Simulation summary

Calculations on a neutral missing In atom in InAl3O6 (space group R3, rhombohedral) (supercell size: 40 atoms) with PBEsol yield a net spin moment of the cell of 2.999 μB and a largest spin moment on one atom of 0.421 μB.
With PBE+D3(BJ), we obtain for a neutral missing W atom (next to 3 S and 3 Se) in W2SSe3 (space group P3m1, trigonal) (supercell size: 24 atoms) (remark: doubtful) a net spin moment of the cell of 0.376 μB and a largest spin moment on one atom of 0.060 μB.